At the r2SCAN level, PtPdMg2 (No. 65) shows an elastic constant (C11) of 191 GPa, an elastic constant (C12) of 109 GPa, an elastic constant (C13) of 65.2 GPa, an elastic constant (C22) of 146 GPa, an elastic constant (C23) of 98.1 GPa and an elastic constant (C33) of 213 GPa.